In-Ga-O in the amorphous phase (In:Ga at. ratio 3:1), O atom (bonded to 3 In; 2.96 Å from the defect) at an O vacancy (charge 0; the missing O was bonded to 4 In; nearest metals In at 1.9 Å, In at 2.1 Å, In at 2.3 Å, In at 3.0 Å and Ga at 3.2 Å); LAK on r²SCAN geometries (remark: such values missed their lab check; a learned potential made the glass; it may ionize in a larger cell); ¹⁷O quadrupolar coupling constant C_Q: 4.52 MHz
In-Zn-O in the amorphous phase (In:Zn at. ratio 2:1), O atom (bonded to 3 In and 1 Zn at 1.97 to 2.27 Å), defect-free, melt-quenched sample 2; DFT-r2SCAN (remark: such values missed their lab check; a learned potential made the glass; the sign means little, as η is near 1); ¹⁷O quadrupolar coupling constant C_Q: -2.24 MHz; quadrupolar asymmetry parameter η$_{Q}$: 0.97
amorphous Ga2O3, O atom (bonded to 3 Ga; 2.71 Å from the defect) at interstitial H (charge -1; as a hydroxyl; nearest metals Ga at 2.3 Å, Ga at 2.5 Å, Ga at 2.6 Å, Ga at 2.9 Å and Ga at 3.2 Å); DFT-r2SCAN (remark: such values missed their lab check; a learned potential made the glass; metals trap two of the electrons, and in HSE06 such forms are almost never as stable as charge +1; includes a lasting rearrangement of the glass); ¹⁷O quadrupolar coupling constant C_Q: 5.81 MHz; quadrupolar asymmetry parameter η$_{Q}$: 0.30
amorphous InGaZnO4, O atom (neighbours Zn at 1.87 Å (which has 4 O), Ga at 1.89 Å (4 O), In at 2.21 Å (6 O); 2.16 Å from the defect) at an O vacancy holding two H (charge 0; as two H on metals; the missing O was bonded to 1 In and 2 Ga; nearest metals Ga at 2.0 Å, Ga at 2.0 Å, In at 2.4 Å, Zn at 2.9 Å and Zn at 3.0 Å); HSE06 on r²SCAN geometries (remark: such values missed their lab check; a learned potential made the glass); ¹⁷O quadrupolar coupling constant C_Q: 4.43 MHz; quadrupolar asymmetry parameter η$_{Q}$: 0.12
In-Ga-O in the amorphous phase (In:Ga at. ratio 1:1), O atom (bonded to 3 In and 1 Ga; 2.85 Å from the defect) at an O vacancy holding two H (charge +2; as one H on metal and a hydroxyl; the missing O was bonded to 1 In and 2 Ga; nearest metals Ga at 1.6 Å, In at 2.1 Å, Ga at 2.7 Å, Ga at 3.0 Å and In at 3.2 Å); LAK on r²SCAN geometries (remark: such values missed their lab check; a learned potential made the glass; the sign means little, as η is near 1); ¹⁷O quadrupolar coupling constant C_Q: 2.45 MHz
amorphous In-Ga-Zn oxide (In:Ga:Zn = 5:1:3), O atom (bonded to 3 In at 2.06 to 2.08 Å), defect-free, quenched sample 3; r²SCAN with semicore states (remark: such values missed their lab check; a learned potential made the glass); ¹⁷O quadrupolar coupling constant C_Q: 4.72 MHz
amorphous In-Ga-Zn oxide (In:Ga:Zn = 2:1:1), O atom (bonded to 2 In and 1 Ga; 3.96 Å from the defect) at interstitial H (charge -1; as H on metal; nearest metals In at 1.9 Å, In at 1.9 Å, In at 2.9 Å, Zn at 3.3 Å and Ga at 3.4 Å); HSE06 on r²SCAN geometries (remark: such values missed their lab check; a learned potential made the glass; usually not the lowest form at this charge); ¹⁷O quadrupolar coupling constant C_Q: 5.02 MHz
amorphous 5:1:6 indium-gallium-zinc oxide, O atom (bonded to 2 In, 1 Ga and 1 Zn; 2.69 Å from the defect) at an O vacancy (charge 0; the missing O was bonded to 2 In, 1 Ga and 1 Zn; nearest metals Ga at 1.6 Å, In at 1.8 Å, Zn at 2.3 Å, In at 2.7 Å and In at 3.5 Å); LAK on r²SCAN geometries (remark: such values missed their lab check; a learned potential made the glass); ¹⁷O quadrupolar coupling constant C_Q: 3.62 MHz